Formula, Functional, Result
"C hopping along Si⁰-Ge(for Si³⁺)-NH(for O) at a Si(110)/SiO2 interface, model D (entry 28: Si-Si 2.34 Å, Si-O-Si 139°)", "HSE06 (CP2K, on relaxed structures)", formation energy relative to the atom in crystalline Si 1.53 eV; energy change in the hop 1.72 eV
"Si hopping along O-Ge(for Si⁴⁺)-CH2(for O) at a Si(111)/SiO2 interface, model A (around 16: Si-O-Si 139° and 152°)", PET-MAD (a learned potential), formation energy relative to the atom in crystalline Si 2.53 eV; energy change in the hop 0.743 eV
"Si hopping along Sn(for Si³⁺)-O-Si⁴⁺ at a Si(110)/SiO2 interface, model D (across 28: Si-O-Si 158°)", PET-MAD (a learned potential), formation energy relative to the atom in crystalline Si 3.47 eV; energy change in the hop 0.544 eV
"O hopping along Si³⁺-S(for O)-Ge(for Si⁴⁺) at a Si(001)/SiO2 interface, model A (across 2: Si-O-Si 124°)", PET-MAD (a learned potential), formation energy relative to the atom in crystalline Si 1.76 eV; migration barrier 1.47 eV
"phosphorus moving along the Si(0)-Si(III)-O linkage at the interface of (110) silicon with SiO2 (model C, entry 40, 2.34 Å Si-Si bond, 140° Si-O-Si angle)", PET-MAD (a learned potential), formation energy relative to the atom in crystalline Si 2.93 eV; energy change in the hop 1.30 eV
"silicon atom hopping along the O-Si⁴⁺-O linkage in model C of the amorphous SiO2 network (around site 33, Si-O-Si bond angles of 126° and 155°)", HSE06, formation energy relative to the atom in crystalline Si 3.68 eV; energy change in the hop 0.192 eV; migration barrier 1.76 eV
As migration step via Si(+1)–O–Sn (Sn occupying the Si(+4) position) at crossing 33 (160° Si–O–Si angle) of the -3.0%-strained model A Si(110)–SiO2 boundary, "r2SCAN (VASP, on a learned potential's structure, spin orbit: False)", formation energy relative to the atom in crystalline Si -0.544 eV; energy change in the hop 3.52 eV
"elementary Pb diffusion step along Si⁰→Si²⁺→O at the rough interface of SiO2 with (001)-oriented silicon (entry 7, 2.40 Å Si–Si bond, 132° Si–O–Si angle)", PET-MAD (a learned potential), formation energy relative to the atom in crystalline Si 2.91 eV; energy change in the hop -1.28 eV
"single Al hop via Si⁰-Si²⁺-O (Si(001)/SiO2 interface, model A, entry #54, r(Si-Si) = 2.40 Å, θ(Si-O-Si) = 148°)", "r2SCAN (VASP, relaxed, arrangements: 3)", formation energy relative to the atom in crystalline Si 2.89 eV; energy change in the hop -1.70 eV
"carbon hop along Si⁰–Si³⁺–O, with tin substituted for the Si⁰ atom, in model G of the -2.0%-strained Si(110)/SiO2 interface (entry 7, Si–Si distance of 2.42 Å and Si–O–Si bond angle of 128°)", PET-MAD (a learned potential), formation energy relative to the atom in crystalline Si 1.32 eV; energy change in the hop 2.52 eV
"Pb diffusion hop along the Si⁰–Ge–O pathway, with Ge on the Si³⁺ site, in Si(001)/SiO2 interface model A at a strain of +7.5% (entry 5: Si–Si = 2.33 Å, ∠Si–O–Si = 131°)", PET-MAD (a learned potential), formation energy relative to the atom in crystalline Si 0.195 eV; energy change in the hop 1.36 eV
"Ge jump along O–Sn–O at Si(001)/SiO2 with interface roughness (Sn replacing Si⁴⁺, around 10, Si–O–Si bond angles of 128° and 127°)", PET-MAD (a learned potential), formation energy relative to the atom in crystalline Si 0.0863 eV; energy change in the hop 2.96 eV